Calculated properties

MnPd2Cd (space group I4/mmm)
functional: DFT (r2SCAN)
bulk modulus: 135 GPa

KCaPt₆B₂ (space group P6/mmm)
functional: r2SCAN+rVV10
shear modulus: 51 GPa
Young's modulus: 138 GPa

Na₃MoO₄ (space group Pmn2₁), (010) face
functional: r2SCAN+U+rVV10
ionization energy: 2.6 eV

B (space group Pnnm), Li on B's site
functional: r2SCAN, against HSE06's band edges
defect's donor level, below the conduction-band bottom: 0.49 eV
defect's acceptor level, above the valence-band top: 1.98 eV
defect's deepest level, from the nearer band edge: 0.51 eV

PmMn₂O₆ (space group P3̄1m)
functional: DFT (r2SCAN)
volume: 12 Å³/atom

Mg₈Cd₁₅GeS₂₄ (space group P1)
functional: r2SCANh
formation energy: -1.1 eV/atom

Ba2CoSi2O7 (space group P-421m), (201) surface
functional: DFT (r2SCAN)
remark: perhaps lowered by a distortion
surface energy: 0.9 J/m2

Pr₁₇Dy₆YO₃₆ (space group P1)
functional: DFT (r2SCAN)
density: 6.60 g/cm³
energy above competing phases: 4 meV/atom

Rb3GdBr6 (space group C2/c)
functional: hybrid DFT (HSE06)
calculated least direct gap: 5.32 eV
calculated band gap with spin-orbit coupling: 5.09 eV

CrThSbO₆ (space group P3̄1c), (101̄1) face
functional: r2SCAN+U
surface energy: 1.6 J/m2

AuCu3-type YIn3 (space group Pm-3m), (211) surface
functional: DFT (r2SCAN)
surface energy: 0.8 J/m2

Sc6Sb5Te (space group C2/m), interstitial O
functional: r2SCAN+rVV10
binding energy of one added O atom: 2.64 eV
volume that one added O atom takes up: 11.3 Å³
change of the cell's net moment with one O atom added: 0.00 μB

Ga2Si2O7 (space group P-1)
functional: DFT (r2SCAN)
binding energy of a hydrogen-like donor: 121.7 meV
orbital radius of a hydrogen-like donor: 7.7 Å
static permittivity that screens a point charge: 7.9

Fe₃In (space group Pm3̄m), (110) face
functional: DFT (r2SCAN)
surface energy: 1.6 J/m2

CaLaAl₃O₇ (space group P2₁), (100) face
functional: DFT (r2SCAN)
surface energy: 1.4 J/m2

Ag₇Al (space group P4/mmm), (201) face, slab: large
functional: BEEF-vdW, on RPBE's structures
adsorption energy of H2O by BEEF-vdW: -0.22 eV
adsorption energy of NH3 by BEEF-vdW: -0.54 eV
adsorption energy of H2O less that of NH3 by BEEF-vdW: 0.315 eV